- V_O + S near the interface of a-HfO₂ on a-In₃GaZn₂O₈, 0.5 Å deep in a-In₃GaZn₂O₈, measured from interface 1: HISS (remark: one site in one model; a lower structure may be missing; includes a wider rearrangement of the stack; not checked against measurements) Eb(S) at EF = EV of a-In₃GaZn₂O₈ (vs. free S atom, Eb > 0 means bound) 11.34 eV, binding energy with respect to atomic S (positive = exothermic binding) at EF = EV + Eg/2 of amorphous In₃GaZn₂O₈ 4.97 eV
- a C dangling bond (backed by three C, a C on a Si site of the top layer) with added S near the interface of SiO2 on the polar faces of 4H-SiC (model 4), 1.1 Å into the 4H-SiC from interface 1, the Si face, (0001), of 4H-SiC against SiO2: HISS (remark: one site in one model; the site was built around H, so may be tight; a lower structure may be missing; a nearby site is lower; a lower state of another sort isn't counted; its depth differs with its charge; not checked against measurements) E_bind of S (isolated-atom reference, positive = stable against loss of the atom), same charge +1 with and without the atom 0.57 eV, BE vs. free S atom (EF at 4H-SiC VB edge, positive = bound) 0.57 eV
- silicon dangling bond back-bonded to three N atoms with an S atom added, near the interface of Si₃N₄ on the polar faces of GaN, 1.0 Å from the N-face GaN (000-1) interface (interface 2) into the amorphous Si₃N₄: hybrid DFT (HSE06) (remark: one site in one model; the site was built around H, so may be tight; a lower structure may be missing; not checked against measurements) E_bind of S (isolated-atom reference, positive = stable against loss of the atom), same charge 0 with and without the atom 3.07 eV
- Ga dangling bond (backed by two As and one O) with an added S near the Al₂O₃/cation-terminated In₀.₅Ga₀.₅As(001) interface, 0.4 Å below interface 1 on the In₀.₅Ga₀.₅As side, top Al₂O₃/cation-terminated In₀.₅Ga₀.₅As(001) interface: DFT (r2SCAN) (remark: one site in one model; the site was built around H, so may be tight; a lower structure may be missing; the passivant also bonds to other atoms; not checked against measurements) E_bind of S (isolated-atom reference, positive = stable against loss of the atom), same charge +1 with and without the atom 3.60 eV, E_bind of S (isolated-atom reference, positive = stable against loss of the atom), same charge 0 with and without the atom 3.64 eV, E_bind of S (isolated-atom reference, positive = stable against loss of the atom), same charge -1 with and without the atom 4.69 eV, binding energy relative to an isolated S atom (positive if bound) with the Fermi level at the valence band maximum of In₀.₅Ga₀.₅As 3.60 eV, S removal energy referenced to the free atom at EF = (Ec + Ev)/2 of In₀.₅Ga₀.₅As (positive if bound) 3.60 eV, binding energy with respect to free atomic sulfur for a Fermi level at the In₀.₅Ga₀.₅As conduction-band edge (positive means favourable) 3.78 eV